Compound, Space group, Functional, Orientationally averaged effective hole mass (harmonic average) [m₀]
K3H2F, Immm, r²SCAN, 1.847